DFT results

HSE06 hybrid DFT gives Ge on C's site next to a vacancy of C in C in Fd-3m (in its lowest form at each charge) a transition level above valence band (0/-1) of 1.94 eV, a pressure coefficient of the transition level's height above the valence band (0/-1) of 1 meV/GPa and a pressure coefficient of the transition level's depth below the conduction band (0/-1) of 4 meV/GPa.
r2SCAN+rVV10 predicts that an unsupported (001) nanosheet comprising 5 cationic layers of antipolar Pbca-HfO2 (indices based on a 10.0 × 5.2 × 5.0 Å unit cell, bare surfaces) (remark: not checked against measurements) has a surface energy (mean of both faces) of 2.21 J/m2, an energy relative to the bulk monoclinic (P21/c) phase of 742.4 meV per cation, an energy of the crystal that it was cut from relative to the bulk monoclinic (P21/c) phase of 24.0 meV per cation and a magnitude of the difference between its faces' vacuum levels of 0.00 eV.
PBEsol ΔSCF on r2SCAN geometries predicts that a F–B defect pair (F(N)–B(Ga)) in α-gallium nitride (charge +2, atom: B with 3 N at 1.52 to 1.53 Å, part of the defect) (remark: such values missed their lab check, which had only other elements) has a core-level B 1s binding-energy shift (relative to B on Ga's site at charge 0) of 0.59 eV.
r2SCAN+rVV10 predicts that GaMe3 adsorbed on amorphous SiO2 with 4.1 F per nm² (molecularly adsorbed at 0.69 per nm²) (remark: one small patch, and a learned potential made the glass; the surface is metastable, as it has a lower form) has a net Bader charge on the adsorbate of 0.03 e and a vacuum level shift on adsorption of 0.01 eV.
r2SCAN ΔSCF predicts that the amorphous form of In2O3 (without defects) (remark: such values missed their lab check; a learned potential made the glass) has a change in the mean binding-energy difference O 1s less In 3d (relative to crystalline In2O3, mean over 4 quenched samples) of -0.11 eV, a change in the mean binding-energy difference O 1s less In 3d (relative to crystalline In2O3, lowest of 4 quenched samples) of -0.14 eV, a change in the mean binding-energy difference O 1s less In 3d (relative to crystalline In2O3, highest of 4 quenched samples) of -0.07 eV and a scatter (1σ) of the change in the mean binding-energy difference O 1s less In 3d (over 4 quenched samples) of 0.03 eV.
r2SCAN meta-GGA gives non-crystalline Ir45Ta55 (ISPIN = 1) (remark: a learned potential made the glass) a mean Bader charge of Ir of -1.43 e and a mean Bader charge of Ta of 1.17 e.
r2SCAN+rVV10 predicts that tetragonal (P42/nmc) ZrO2 with Y on 6.25% of the cation sites and compensating vacancies on 1.56% of the O sites (clamped to the polar phase's (111) plane at -2% biaxial strain, in its own lowest orientation, one quasi-random Zr30Y2O63 cell) (remark: this method missed its lab check) has an energy relative to the polar Pca21 film of -18.2 meV per formula unit.
optB88-vdW//rev-vdW-DF2 gives C2H5 adsorbed on Ru/Si-terminated CsCl-type RuSi(110) (remark: the same calculation in rev-vdW-DF2 missed its lab check) a formation energy (against CH4(g) and H2(g)) of 1.08 eV.
HSE06 ΔSCF on r2SCAN+rVV10 geometries predicts that an O atom (in OH; bonded to H, and to Si of the surface; donating an H bond to O) of reacted H2O2 (split into 2 × OH (on Si)) on Si(100)-(2×1), with one F on each dimer atom (coverage 0.85 per nm²) (remark: not checked against measurements; other products may be lower) has a core-level O 1s binding-energy shift (relative to O bonded to H and O in gaseous H2O2) of -3.05 eV.
r2SCAN meta-GGA gives a Zn atom (bonded to 4 O; 2.50 Å from the defect) at interstitial H (charge +1; as a hydroxyl; nearest metals Ga at 2.3 Å, Zn at 2.5 Å, Zn at 2.9 Å, In at 3.0 Å and In at 3.1 Å) in amorphous 2:2:1 indium-gallium-zinc oxide (remark: such values missed their lab check; a learned potential made the glass; the sign means little, as η is near 1) a quadrupole coupling C_Q of ⁶⁷Zn of 12.7 MHz and a field-gradient asymmetry η of 0.91.
DD-RSH-CAM gives F at an interstitial site (F(i)) in hexagonal germanium dioxide (remark: the guest may have taken a host atom's site; this charge state isn't settled) a distance from the F atom to its nearest neighbour, Ge (charge +3) of 1.83 Å and a distance from the F atom to its nearest neighbour, Ge (charge +2) of 1.82 Å.
scalar-relativistic r2SCAN predicts that an isolated system of one neutral copper atom and one neutral cesium atom (lowest state found, φ defined by V(r) = (Z_1Z_2e²/4πε_0r)φ(r)) (remark: not checked against measurements; the basis may hold a barely bound electron too tightly) has a screening function (0.4 Å apart) of 0.0787.